Relaxed structures from a DFT study of gaseous CoCp(CO)(SMe2); name: carbonyl(cyclopentadienyl)(dimethyl sulfide)cobalt

They can include metastable forms and fragments. An ion may have rearranged or come apart. Learned potentials proposed many of the starting structures.

The neutral form of CoCp(CO)(SMe2) (8 C, 1 Co, 11 H, 1 O and 1 S atoms, singlet), relaxed in ωB97X-D3(BJ):
22
pbc="F F F"
Co -0.467 -0.425 -0.078
C -0.457 -2.389 -0.842
C 0.621 -2.218 0.052
C 0.088 -1.865 1.347
C -1.319 -1.82 1.253
C -1.657 -2.083 -0.117
H -0.394 -2.664 -1.894
H 1.679 -2.336 -0.183
H 0.682 -1.674 2.241
H -2.019 -1.59 2.055
H -2.667 -2.102 -0.527
C -1.507 0.734 -0.822
O -2.176 1.534 -1.316
C 0.56 2.417 1.098
S 1.155 0.97 0.216
C 1.576 1.749 -1.347
H 0.216 2.073 2.081
H -0.284 2.876 0.563
H 1.375 3.145 1.224
H 1.922 0.952 -2.018
H 0.693 2.232 -1.788
H 2.38 2.484 -1.198

The cation of CoCp(CO)(SMe2) (8 C, 1 Co, 11 H, 1 O and 1 S atoms, charge +1, doublet), relaxed in ωB97X-D3(BJ):
22
pbc="F F F"
Co -0.547 -0.325 0.027
C -0.34 -2.144 -1.031
C 0.671 -1.989 -0.042
C 0.04 -1.968 1.262
C -1.341 -2.011 1.066
C -1.588 -2.077 -0.369
H -0.187 -2.206 -2.109
H 1.747 -1.982 -0.22
H 0.557 -1.875 2.217
H -2.108 -1.974 1.84
H -2.569 -2.137 -0.841
C -2.009 0.756 0.197
O -2.937 1.387 0.331
C 0.443 2.77 0.672
S 1.101 1.117 0.425
C 1.898 1.314 -1.176
H -0.132 2.761 1.608
H -0.199 3.074 -0.166
H 1.284 3.468 0.777
H 2.345 0.35 -1.448
H 1.178 1.626 -1.944
H 2.695 2.065 -1.077

The anion of CoCp(CO)(SMe2) (8 C, 1 Co, 11 H, 1 O and 1 S atoms, charge -1, doublet), relaxed in ωB97X-D3(BJ):
22
pbc="F F F"
Co -0.611 -0.39 -0.148
C 0.693 -2.206 0.233
C 0.147 -1.776 1.478
C -1.27 -1.913 1.405
C -1.598 -2.462 0.134
C -0.39 -2.607 -0.603
H 1.751 -2.219 -0.035
H 0.713 -1.402 2.334
H -1.978 -1.666 2.199
H -2.605 -2.654 -0.241
H -0.303 -2.985 -1.624
C -1.608 0.773 -0.989
O -2.207 1.632 -1.55
C 0.521 2.583 0.911
S 1.21 1.109 0.149
C 1.559 1.807 -1.47
H 0.224 2.303 1.931
H -0.381 2.893 0.362
H 1.255 3.405 0.95
H 1.976 0.996 -2.081
H 0.621 2.144 -1.936
H 2.284 2.636 -1.409
